optB86b-vdW on r²SCAN geometries run on V2N (P-31m, No. 162), vacancy-mediated Mn diffusion, on V's site, paired with a vacancy of V (remark: not checked against measurements; activation energies built on it missed their lab check) finished: Em in the (001) plane = 2.28 eV, upper bound on the migration barrier for three-dimensional diffusion = 2.58 eV, E_saddle,max (solute hops) − E_min (solute–vacancy pair) = 2.05 eV
optB86b-vdW on r²SCAN geometries run on NbSi2 (P6222, No. 180), vacancy-mediated Co diffusion, on Nb's site, paired with a vacancy of Nb (remark: not checked against measurements; an upper bound; activation energies built on it missed their lab check) finished: diffusion barrier along [001] = 4.51 eV, upper bound on the migration barrier for three-dimensional diffusion = 4.62 eV, E_saddle,max (solute hops) − E_min (solute–vacancy pair) = 3.21 eV
DFT (r2SCAN) run on ScAl (Pm-3m, No. 221), vacancy-mediated Ga diffusion, on Al's site, paired with a vacancy of Al (remark: not checked against measurements; the whole cell distorts, so it may depend on the cell's size; an upper bound; activation energies built on it missed their lab check) finished: migration energy for three-dimensional diffusion = 2.77 eV, E_saddle,max (solute hops) − E_min (solute–vacancy pair) = 2.40 eV
DFT (r2SCAN) run on Mo3Si (Pm-3n, No. 223), vacancy-mediated Al diffusion, on Mo's site, paired with a vacancy of Mo (remark: not checked against measurements; an upper bound; activation energies built on it missed their lab check) finished: migration energy for three-dimensional diffusion = 2.46 eV, E_saddle,max (solute hops) − E_min (solute–vacancy pair) = 1.51 eV
PBEsol on r²SCAN geometries run on NbAl3 (I4/mmm, No. 139), vacancy-mediated Y diffusion, on Al's site, paired with a vacancy of Al (remark: not checked against measurements; activation energies built on it missed their lab check) finished: Em in the (001) plane = 1.69 eV, upper bound on the migration barrier for three-dimensional diffusion = 2.34 eV, E_saddle,max (solute hops) − E_min (solute–vacancy pair) = 1.69 eV
hybrid DFT (HSE06) run on sinoite (Si2N2O), He hopping between interstitial positions, path: the lowest for long-range travel along one line, charge 0 (remark: not checked against measurements) finished: migration barrier = 0.22 eV, migration volume (positive if pressure raises the barrier) = 1.1 Å³, dE_m/dε for in-plane biaxial strain, (001) plane (ε > 0 in tension) = -18 meV/%, strain coefficient of the migration energy under uniaxial tension along [100] = 6 meV/%
optB86b-vdW on r²SCAN geometries run on Mo3Al (Pm-3n, No. 223), vacancy-mediated Bi diffusion, on Mo's site, paired with a vacancy of Mo (remark: not checked against measurements; an upper bound; activation energies built on it missed their lab check) finished: migration energy for three-dimensional diffusion = 4.26 eV, E_saddle,max (solute hops) − E_min (solute–vacancy pair) = 3.25 eV
RPBE on r²SCAN geometries run on HfC (Fm-3m, No. 225), vacancy-mediated Ag diffusion, on C's site, paired with a vacancy of C (remark: not checked against measurements; activation energies built on it missed their lab check) finished: migration energy for three-dimensional diffusion = 3.57 eV, E_saddle,max (solute hops) − E_min (solute–vacancy pair) = 2.13 eV
PBEsol on r²SCAN geometries run on MoP (P-6m2, No. 187), vacancy-mediated Ga diffusion, on P's site, paired with a vacancy of P (remark: not checked against measurements; activation energies built on it missed their lab check) finished: Em in the (001) plane = 1.92 eV, upper bound on the migration barrier for three-dimensional diffusion = 4.81 eV, E_saddle,max (solute hops) − E_min (solute–vacancy pair) = 1.56 eV
RPBE run on diffusion of the Si self-interstitial in bulk B20 CoSi (remark: the same calculation in r2SCAN missed its lab check; the defect's lowest form includes an antisite, and might come apart) finished: migration energy = 0.69 eV
RPBE run on diffusion of the interstitial C along the coincidence interface of RuAl(110) with O-terminated α-quartz SiO2(0001), matched at 10:6 surface cells, rotated by 0°, SiO2 strained by 1.1% and -1% (remark: the same calculation in r2SCAN missed its lab check; an idealized interface; some host atoms leave their sites in the lowest form; not relaxed in its magnetic state; the interface was relaxed in a higher electronic state) finished: diffusion barrier along [001] = 1.88 eV, diffusion barrier along [1-10] = 1.42 eV, minimum migration barrier over directions, relative to the bulk value = -0.12 eV, migration barrier in the easiest direction minus the bulk's, plus the segregation energy = -0.75 eV
DFT (r2SCAN) run on MoC (P-6m2), Os migration by the vacancy mechanism, on C's site, paired with a vacancy of C (remark: not checked against measurements; activation energies built on it missed their lab check) finished: Em in the (001) plane = 3.27 eV, upper bound on the migration barrier for three-dimensional diffusion = 4.49 eV, E_saddle,max (solute hops) − E_min (solute–vacancy pair) = 3.27 eV
PBEsol on r²SCAN geometries run on Pd2Si (P-62m), Sn migration by the interstitial mechanism (remark: not checked against measurements; a lower, disordered structure isn't counted) finished: diffusion barrier along [001] = 2.93 eV, migration energy for three-dimensional diffusion = 3.11 eV, dissolution energy of Sn at the rate-limiting saddle point (reference: bulk tin) = 3.66 eV
optB86b-vdW on r²SCAN geometries run on Rh (Fm-3m, No. 225), vacancy-mediated Be diffusion, on Rh's site, paired with a vacancy of Rh (remark: not checked against measurements) finished: migration energy for three-dimensional diffusion = 1.19 eV, E_saddle,max (solute hops) − E_min (solute–vacancy pair) = 0.41 eV, solute–vacancy binding energy (positive = attractive) = 0.02 eV
DFT (r2SCAN) run on Nb (Im-3m), V migration by the vacancy mechanism, path: the lowest for long-range travel, on Nb's site, paired with a vacancy of Nb (remark: an unconfirmed saddle) finished: migration barrier = 0.82 eV
PBEsol on r²SCAN geometries run on NiSi2 (Fm-3m, No. 225), vacancy-mediated Ag diffusion, on Si's site, paired with a vacancy of Si (remark: not checked against measurements; an upper bound; activation energies built on it missed their lab check) finished: migration energy for three-dimensional diffusion = 1.21 eV, E_saddle,max (solute hops) − E_min (solute–vacancy pair) = 1.12 eV
DFT (r2SCAN) run on OsAl (Pm-3m, No. 221), vacancy-mediated Zn diffusion, on Al's site, paired with a vacancy of Al (remark: not checked against measurements; an upper bound; activation energies built on it missed their lab check) finished: migration energy for three-dimensional diffusion = 4.10 eV, E_saddle,max (solute hops) − E_min (solute–vacancy pair) = 2.22 eV
PBEsol on r²SCAN geometries run on TiB2 (P6/mmm, No. 191), vacancy-mediated Rh diffusion, on Ti's site, paired with a vacancy of Ti (remark: not checked against measurements; activation energies built on it missed their lab check) finished: Em in the (001) plane = 5.61 eV, upper bound on the migration barrier for three-dimensional diffusion = 8.98 eV, E_saddle,max (solute hops) − E_min (solute–vacancy pair) = 3.99 eV
optB86b-vdW on r²SCAN geometries run on TiN (Fm-3m, No. 225), vacancy-mediated Bi diffusion, on N's site, paired with a vacancy of N (remark: not checked against measurements; activation energies built on it missed their lab check) finished: migration energy for three-dimensional diffusion = 2.92 eV, E_saddle,max (solute hops) − E_min (solute–vacancy pair) = 1.96 eV
PBEsol on r²SCAN geometries run on RuSi (Pm-3m, No. 221), vacancy-mediated Sn diffusion, on Si's site, paired with a vacancy of Si (remark: not checked against measurements; activation energies built on it missed their lab check) finished: migration energy for three-dimensional diffusion = 2.58 eV, E_saddle,max (solute hops) − E_min (solute–vacancy pair) = 2.58 eV
hybrid DFT (HSE06) run on theta-Al2O3, Ga hopping between interstitial positions, path: the lowest for long-range travel along one line, charge +3 (remark: not checked against measurements) finished: migration barrier = 0.66 eV
RPBE on r²SCAN geometries run on Ni2Si (Pnma, No. 62), Ni vacancy migration, self-diffusion, axes b < a < c (remark: not checked against measurements; activation energies built on it missed their lab check) finished: Em in the (100) plane = 0.99 eV, upper bound on the migration barrier for three-dimensional diffusion = 1.24 eV
RPBE run on diffusion of the pair of substitutional W and a vacancy on Rh sites in bulk CsCl-type RhAl (remark: not checked against measurements) finished: migration energy = 3.51 eV
RPBE on r²SCAN geometries run on Ti (P63/mmc, No. 194), Zn hopping between interstitial positions (remark: not checked against measurements; activation energies built on it missed their lab check) finished: migration energy for three-dimensional diffusion = 0.41 eV, interstitial migration energy Em along a path that never takes a substitutional site = 0.18 eV
DFT-PBEsol run on diffusion of the interstitial C along the coincidence interface of Al-terminated θ-CuAl2(001) with Ta-terminated WC-type TaN(0001), matched at 3:15 surface cells, rotated by 15°, TaN strained by 0.1% and -3.7% (remark: the same calculation in r2SCAN missed its lab check; an idealized interface; some host atoms leave their sites in the lowest form) finished: diffusion barrier along [010] = 1.21 eV, diffusion barrier along [-100] = 1.21 eV, minimum migration barrier over directions, relative to the bulk value = 0.50 eV, migration barrier in the easiest direction minus the bulk's, plus the segregation energy = -0.01 eV
hybrid DFT (HSE06) run on zinc-blende ZnS, Co hopping between interstitial positions, path: the lowest for long-range travel, charge +1 (remark: not checked against measurements) finished: migration barrier = 0.60 eV, migration volume (positive if pressure raises the barrier) = 6.6 Å³, strain derivative of the migration barrier for biaxial strain in the (001) plane (tensile positive), minimum over orientations = -37 meV/%, maximum ∂Em/∂ε_biax over orientations, (001) plane, tensile strain positive = -20 meV/%, smallest signed change in migration barrier per unit tensile strain over all orientations, uniaxial stress along [110] = -29 meV/%, highest change in migration barrier per unit tensile strain over all orientations, uniaxial stress along [110] = -5 meV/%
DFT (r2SCAN) run on diffusion of the interstitial O along the (211) twin boundary in C11b MoSi2 (remark: not checked against measurements) finished: diffusion barrier along [1-20] = 1.11 eV, diffusion barrier along [21-5] = 1.11 eV, minimum migration barrier over directions, relative to the bulk value = 0.25 eV, migration barrier in the easiest direction minus the bulk's, plus the segregation energy = -1.90 eV
RPBE on r²SCAN geometries run on TiC (Fm-3m), Ga migration by the vacancy mechanism, on C's site, paired with a vacancy of C (remark: not checked against measurements; activation energies built on it missed their lab check) finished: migration energy for three-dimensional diffusion = 2.43 eV, E_saddle,max (solute hops) − E_min (solute–vacancy pair) = 1.49 eV
DFT-PBEsol run on anatase TiO2, Ag hopping between interstitial positions, path: the lowest for long-range travel, charge +1 (remark: not checked against measurements) finished: migration barrier = 0.84 eV, migration volume (positive if pressure raises the barrier) = 5.3 Å³, dE_m/dε for in-plane biaxial strain, (001) plane (ε > 0 in tension) = 18 meV/%, smallest signed change in migration barrier per unit tensile strain over all orientations, uniaxial stress along [100] = -97 meV/%, highest change in migration barrier per unit tensile strain over all orientations, uniaxial stress along [100] = 113 meV/%
DFT (r2SCAN) run on diffusion of the pair of substitutional P and a vacancy on Ni sites along the Σ5 (210)[001] symmetric tilt grain boundary in CsCl-type NiAl (remark: not checked against measurements; the defect's lowest form includes an antisite, and might come apart; a path might leave an antisite behind; a lower path may exist) finished: diffusion barrier along [001] = 1.07 eV, diffusion barrier along [1-20] = 2.45 eV, minimum migration barrier over directions, relative to the bulk value = -0.91 eV, migration barrier in the easiest direction minus the bulk's, plus the segregation energy = -2.65 eV
DFT (r2SCAN) run on CoSi2 (Fm-3m, No. 225), vacancy-mediated Hf diffusion, starting from Hf on Co's site and a vacancy of Co, whose lowest pair has Hf moved to Si's site (remark: not checked against measurements; a structure wasn't relaxed in its final electronic state; an upper bound; activation energies built on it missed their lab check) finished: migration energy for three-dimensional diffusion = 2.99 eV, E_saddle,max (solute hops) − E_min (solute–vacancy pair) = 2.19 eV
PBEsol on r²SCAN geometries run on Ti2N (P42/mnm), Y migration by the vacancy mechanism, on Ti's site, paired with a vacancy of Ti (remark: not checked against measurements; activation energies built on it missed their lab check) finished: diffusion barrier along [001] = 2.42 eV, upper bound on the migration barrier for three-dimensional diffusion = 2.56 eV, E_saddle,max (solute hops) − E_min (solute–vacancy pair) = 0.97 eV